[HSE06 + one-dimensional multiphonon theory] wurtzite gallium nitride in P6_3mc, Sc_Ga-F_i associate, spin state with total moment 1 μB for defect charge 0 and 0 μB for defect charge -1 (remark: one charge is never the lowest (negative U); other routes probably dominate; such values missed their lab check badly, and real capture can be far faster): direct multiphonon capture cross-section at 300 K (electron capture at charge 0) = 6.4e-20 cm², direct multiphonon capture cross-section at 150 K (electron capture at charge 0) = 2.2e-20 cm², direct multiphonon capture cross-section at 450 K (electron capture at charge 0) = 1.4e-19 cm², direct multiphonon capture coefficient at 300 K (electron capture at charge 0) = 1.7e-12 cm³/s, activation energy of the capture cross-section near 300 K (electron capture at charge 0) = 0.05 eV
[r2SCAN + one-dimensional multiphonon theory with HSE06 coupling] 4H-silicon carbide, Y_Si, Si_k site, net magnetic moment 1 μB when the charge is 0 and 0 μB when it is -1 (remark: from an extrapolated curve; other routes probably dominate; such values missed their lab check badly, and real capture can be far faster): direct multiphonon capture cross-section at 300 K (hole capture at charge -1) = 1.5e-14 cm²